First-principles data

Q: What does r2SCAN+rVV10 give for a (100)-oriented surface of PdCoSi in P4/nmm (7.0 Å thick film) (remark: doubtful: it includes the strain energy of another functional's geometry)?
A: The γ_surf is 2.41 J/m².

Q: What does r2SCAN+rVV10 give for a (010)-oriented surface of Ni3TlO6 in C2/m (12.7 Å thick film) (remark: doubtful: it includes the strain energy of another functional's geometry)?
A: The γ_surf is 1.15 J/m².

Task: estimate the rev-vdW-DF2 result for the (10-10) surface of Sc4IrCu2Zn in R-3m (6.6 Å film) (remark: doubtful: it includes the strain energy of another functional's geometry).
Answer: γ_surf 1.69 J/m²

Task: estimate the DFT (PBEsol) result for a (10-10)-oriented surface of InPdTi in P-62m (4.4 Å thick film).
Answer: γ_surf 1.51 J/m²

Q: What does DFT (PBEsol) give for a (010)-oriented surface of ordered Cd0.25Zn0.75Se0.5Te0.5 in Cm (8.4 Å thick film)?
A: The γ_surf is 0.28 J/m².

Task: estimate the MS-PBEl result for a (010)-oriented surface of Ni3AsS in Pmc2_1 (12.9 Å thick film) (remark: doubtful: it includes the strain energy of another functional's geometry).
Answer: γ_surf 0.58 J/m²

Q: What does DFT (PBEsol) give for a (11-20)-oriented surface of GaCuMn in P6_3/mmc (8.2 Å thick film)?
A: The γ_surf is 1.67 J/m².

Task: estimate the SevenNet-0 (machine-learned potential) result for the (11-20) surface of Mg2SeTe in P3m1 (6.6 Å film).
Answer: γ_surf 0.34 J/m²